| formula | space group | case | functional | remark | result |
|---|---|---|---|---|---|
| Rh substituting for Ta in amorphous Ta39Al14N47 | - | avg. over sites | r2SCAN | not checked against measurements; a learned potential made the glass; only 1 site gave a value; sites were chosen for an easy hop of the host's atom | binding energy to a neighbouring Ta vacancy (positive if they attract) -0.42 eV; activation energy of the vacancy hop relative to Ta's own (barrier difference less binding) 0.17 eV |
| an intermediate of the gas-phase ligand exchange Nb(CH3)Cl4 + Al(CH3)3 → Nb(CH3)2Cl3 + Al(CH3)2Cl | - | singlet, with both the old and the new bonds | r2SCAN-D4//ωB97X-D3(BJ) | not checked against measurements | enthalpy at 298 K relative to the separated reactants -47.1 kJ/mol |
| gaseous CrO(OH)Cl2I | - | - | r2SCAN-D4//ωB97X-D3(BJ) | the singlet is spin-contaminated, so the true gap may be twice this; hybrids probably favor this open-shell state too much | energy of the singlet relative to the triplet 0.6 kJ/mol |
| aqueous HF etching step breaking the Si-O bond of Si(CH2CH2CF3)(CH3)2-OSiH3 (silylated oxide or low-k film cluster model) | - | explicit solvation by 3 further H2O, 1 mol dm⁻³ etchant, by an associative mechanism | PBE0-D3(BJ)/SMD//B3LYP-D4 | this method missed its lab check | Gibbs energy of the reactant complex relative to the separated reactants (25 °C) 27.2 kJ/mol; Gibbs energy of the intermediate relative to the separated reactants (adduct, 25 °C) 112.9 kJ/mol; Gibbs energy of the product complex relative to the separated reactants (25 °C) 23.7 kJ/mol |
| amorphous 1:2:1 indium-gallium-zinc oxide | - | O atom (bonded to 3 In and 1 Ga at 1.97 to 2.27 Å), defect-free, melt-quenched sample 8 | r2SCAN with semicore states | such values missed their lab check; a learned potential made the glass | quadrupole coupling C_Q of ¹⁷O -2.28 MHz |
| HfO2(001) (monoclinic, clean surface) | - | F atom (in F3Si; bonded to Si; one of 2 alike) of reacted SiF4 (split into F3Si (on Hf and O) and F (on Hf)), surface coverage 0.95 nm⁻² | HSE06 ΔSCF on r2SCAN+rVV10 geometries | not checked against measurements; the surface is metastable, as it has a lower form; other products may be lower | core-level F 1s binding-energy shift (relative to F bonded to Si in gaseous SiF4) -1.39 eV |
| a-Ga-Zn-O (cation ratio Ga:Zn = 2:1) | - | Ga atom (bonded to 4 O; 3.41 Å from the defect) at interstitial H (charge -1; as H on metal; nearest metals Ga at 1.6 Å, Ga at 3.3 Å, Ga at 3.4 Å, Ga at 3.5 Å and Ga at 3.5 Å) | HSE06 on r2SCAN geometries | such values missed their lab check; a learned potential made the glass; usually not the lowest form at this charge | quadrupole coupling C_Q of ⁷¹Ga -25.8 MHz |
| first intermediate, Si-N hydrolysis of Si(NH2)2(OH)-NHSiH3 (silicon nitride cluster) by H₂O, aq. | - | 1 further explicit water, in pure water, associative path; at this point: adduct | B3LYP-D4/C-PCM | - | Si-N distance (bond to the leaving group) 1.743 Å |
| Pca2₁ HfO2 with 3.12% Sr on cation sites, compensated by vacancies on 1.56% of O sites | - | (001) film with εxx = εyy = +2% in the film plane, one Hf31SrO63 SQS supercell, all polar units switched together via the tetragonal phase | r2SCAN+rVV10 | not checked against measurements; the tetragonal structure is no minimum here, so the path may pass by others | switching barrier 60.8 meV per formula unit; energy of the reversed state relative to the start, with the dopants left in place 23.1 meV per formula unit; spontaneous polarization (half the charge switched along c) 42.0 μC/cm² |
| MgO | - | Na_Mg–V_O pair, charge 0, spin 1/2, about C4v symmetry, nucleus: O with 6 Mg at 2.09 to 2.13 Å, 2.09 Å from the atom with the most spin, mean of 4 alike | r2SCAN on HSE06 geometries | - | net spin on the atom (in its Voronoi cell) 0.023 electrons |
| a shorted capacitor of wurtzite Al0.86B0.14N (0001) between Mo-ended MoN(0001) electrodes | - | 8 cation planes thick, ordered alloy with zigzag chains of the rarer cation, NiAs-type MoN strained to fit the film, single domain | PBEsol with a finer k-mesh on r2SCAN+rVV10 geometries | the same calculation in r2SCAN+rVV10 missed its lab check; the electrode is strained by up to 6.4%; an interface reacted; includes any change in the interface's bonding | change in the electron barrier on polarization switching (pointing away from the electrode minus toward it) -0.19 eV |
| the reaction CH3NH2* → CH3NH* + H* on Pt(111) | - | - | optB88-vdW//rev-vdW-DF2 | the same calculation in rev-vdW-DF2 missed its lab check | activation barrier from the adsorbed reactant 1.33 eV; energy of the transition state relative to the gas-phase reactant -0.10 eV |
| AlN | - | S_N–V_N pair, charge -1, spin 1/2, about C1 symmetry, nucleus: N with 4 Al at 1.86 to 1.97 Å, 1.97 Å from the atom with the most spin | DD-PBE0 on HSE06 geometries | - | isotropic ¹⁴N hyperfine coupling a 30.2 MHz; axial ¹⁴N hyperfine coupling b (A∥ = a + 2b) 2.44 MHz; quadrupole coupling eQVzz/h of ¹⁴N -0.26 MHz; net spin on the atom (in its Voronoi cell) 0.061 electrons |
| GaN | - | Mn_Ga–V_N pair, charge -1, spin 2, about C1 symmetry, nucleus: Ga with 3 N at 1.95 to 1.98 Å, 2.83 Å from the atom with the most spin | r2SCAN on HSE06 geometries | may be spin-contaminated; the isotropic part lacks core polarization; in a test radical the isotropic part was over 25% off the all-electron value | isotropic ⁶⁹Ga hyperfine coupling a -49.4 MHz; axial ⁶⁹Ga hyperfine coupling b (A∥ = a + 2b) -2.92 MHz |
| a-In-Ga-O (cation ratio In:Ga = 1:2) | - | O atom (bonded to 4 Ga; to 3 Ga without the defect; 3.19 Å from the defect) at an O vacancy (charge 0; the missing O was bonded to 2 Ga; nearest metals Ga at 1.6 Å, Ga at 1.7 Å, Ga at 2.6 Å, In at 3.3 Å and In at 3.5 Å) | r2SCAN | such values missed their lab check; a learned potential made the glass | quadrupole coupling C_Q of ¹⁷O -3.99 MHz; field-gradient asymmetry η 0.73 |
| ZnO with dual cation substitution by Li (16.7%) and Sc (16.7%) in the layered-hexagonal (h-BN-type) phase, layers held planar | - | zero pressure, one Zn32Li8Sc8O48 SQS | r2SCAN+rVV10 | - | effective coordination number of Zn 4.4; mean bond length of Zn 2.023 Å; effective coordination number of Li 4.3; mean bond length of Li 2.051 Å; effective coordination number of Sc 4.7; mean bond length of Sc 2.034 Å |
| ordered Hf0.5Zr0.5O2 | Pc | S_O, 2Hf+2Zr-coordinated O site (mean 2.19 Å), net spin polarization 0 μB in the +6 charge state and 1 μB in the +5 charge state | HSE06 | it has rearranged away from the named sites; one charge is never the lowest (negative U); an unsure charge correction; a lower structure may be missing; the host also self-traps holes; such energies were too low in their lab check | vertical emission energy if radiative (hole capture at charge +5) 0.51 eV; vertical photoionization energy (hole release from charge +6) 4.56 eV |
| anatase TiO2(001) with a terminal hydroxyl coverage of 4.7 OH/nm² | - | reaction O-H* + ZrCl4 → O-ZrCl3* + HCl (first ligand exchange), A = 1.28 nm² per surface cell | rev-vdW-DF2//r2SCAN+rVV10 | not checked against measurements | adsorption energy before reaction (negative if bound) -1.05 eV; reaction energy (from the separated reactants to the separated products) -0.43 eV; reaction energy (from the separated reactants to the separated products, at the best site found) -0.58 eV |
| amorphous SiOₓ with x = 1.75 (modelled as Si40O70) | - | one triplet O2 molecule, at one cell's lowest site, centred 3.19 Å from the nearest atom of the undisturbed glass, closest contact O to O 3.10 Å, at rest | r2SCAN+rVV10 | the glass is a bond-switching model; the search can miss sites where the gas takes an electron or reacts | Bader charge of the molecule -0.01 e; share of the free molecule's spin that stays on it 0.99; bond length in the molecule 1.225 Å; largest displacement of an atom of the glass 0.02 Å; strain energy of the glass 0.00 eV |
| amorphous 10:1:1 indium-gallium-zinc oxide | - | In atom (bonded to 5 O; 2.75 Å from the defect) at an O vacancy holding one H (charge +1; as H on metal; the missing O was bonded to 3 In and 1 Ga; nearest metals Ga at 1.8 Å, In at 2.2 Å, In at 2.5 Å, In at 2.8 Å and In at 3.6 Å) | HSE06 on r2SCAN geometries | such values missed their lab check, which had only other elements; a learned potential made the glass; the structure isn't a minimum in HSE06 | quadrupole coupling C_Q of ¹¹⁵In -201 MHz |
| the gas-phase protolysis Si(CH3)(NH2)3 + NH3 → Si(NH2)4 + CH4 | - | - | transition-state theory with Eckart tunneling on ωB97M-V//ωB97X-D3(BJ) | this method missed its lab check on rates | log10 of the rate constant in cm³ molecule⁻¹ s⁻¹ (100 °C, high-pressure limit) -39.2; log10 of the rate constant in cm³ molecule⁻¹ s⁻¹ (200 °C, high-pressure limit) -34.0; log10 of the rate constant in cm³ molecule⁻¹ s⁻¹ (300 °C, high-pressure limit) -30.5; log10 of the rate constant in cm³ molecule⁻¹ s⁻¹ (400 °C, high-pressure limit) -28.1 |
| monoclinic O2Zr | - | Se_O, at the O site with 3 Zr neighbors (average distance 2.09 Å), spin moment 0 μB in the +2 charge state and 1 μB in the +1 charge state, with the +2 charge state in a metastable structure | HISS | it has rearranged away from the named sites; one charge is never the lowest (negative U); the host also self-traps holes; such values missed their lab check | emission width at 0 K (hole capture at charge +1) 0.56 eV |
| glassy GeS2 | - | one CO2 molecule, saddle point at a single cell's diffusion bottleneck, whose center is 1.87 Å from the closest atom of the guest-free glass, closest contact d(O–S) = 2.87 Å | r2SCAN+rVV10 | a learned potential made the glass | Bader charge of the molecule -0.09 e; longest bond length in the molecule 1.171 Å; largest displacement of an atom of the glass 1.10 Å; strain energy of the glass 0.55 eV |
| reaction AlH3(N(CH3)3)* → AlH2(N(CH3)3)* + H* on Al/Cu-terminated η2-CuAl(001) (axes b < c < a) | - | - | optB88-vdW//rev-vdW-DF2 | the same calculation in rev-vdW-DF2 missed its lab check | activation barrier from the adsorbed reactant 0.67 eV; energy of the transition state relative to the gas-phase reactant -1.50 eV |